Compound	Symmetry	Case	Method	Remark	Result
CdPo	F-43m, cubic	-	the study of doping limits (r²SCAN+rVV10, against HSE06's band edges)	-	E_CBM − E_pin for n-type doping -1.03 eV; p-type doping limit relative to the valence band maximum -0.13 eV
La4Al2O9	P21/c	(20-1) surface	r²SCAN	-	specific surface energy 1.14 J/m²
KBiP2S6	P21, monoclinic	-	r²SCAN, averaged at 300 K, over all directions	-	mean hole effective mass m_h* 1.98 m_e
BeGeAs2	I-42d	put: donor, on: anion, density: saturated, kelvin: 300, level: r2scan	py-sc-fermi, on r²SCAN's energies and band edges	perhaps far too low	log₁₀ of the 300 K free-electron density in electrons per cubic centimeter 5.3
La13Ga2 (1-21) surface	P-1, triclinic	-	r²SCAN	-	specific surface energy 0.74 J/m²
CaAl2O4	P21/m, monoclinic	element: Ca	a learned potential, harmonic, on a structure that the potential relaxed and DFT didn't	-	MLIP-predicted lowest ω_opt(Γ) (< 0 if imaginary) 163 cm⁻¹; highest zone-centre mode wavenumber from an ML force field neglecting LO/TO splitting 769 cm⁻¹; lowest cell-doubling zone-boundary phonon frequency (MLIP, imaginary modes shown as negative) 80 cm⁻¹; MLIP minimum phonon frequency ω_min (negative if imaginary, otherwise 0) 0 cm⁻¹; MLIP maximum phonon frequency 880 cm⁻¹; average phonon frequency from a machine-learning interatomic potential 453 cm⁻¹
MgIn2GeN4 (210) surface	Pc, monoclinic	-	r²SCAN	-	specific surface energy 1.64 J/m²
B2 CoAl	-	-	r²SCAN	-	atomic volume 11.4 Å³ per atom
Ni8Rh15TiO32	Cm, monoclinic	-	r²SCAN+U	-	B_0 187 GPa
Sc2Co5GaB2 (111) surface	P4/mbm, tetragonal	-	r²SCAN	-	specific surface energy 2.50 J/m²
Li17IrTa18O36	P-3m1, trigonal	-	r²SCAN	-	ΔE_f -2.46 eV per atom
ScAl3N4	Cm	Cd on Al's site	the study of a defect (r²SCAN, against HSE06's band edges)	-	defect formation energy at mid-gap under the most favorable growth conditions 1.96 eV
Sc5W2C7 (20-1) surface	C2/m, monoclinic	-	r²SCAN+rVV10	-	specific surface energy 1.80 J/m²
Bi15Sc16MoS48	R3	-	r²SCAN	-	ΔE_f -1.27 eV per atom
perovskite YbCoO3	-	-	r²SCAN	the magnetic order is undecided	largest atomic magnetic moment 0.91 μ_B; saturation magnetic polarisation J_s 0.23 T
ZnTiN2	Pna21, orthorhombic	neutral missing Zn atom	r²SCAN	-	vacancy-induced change in total magnetic moment 2 μ_B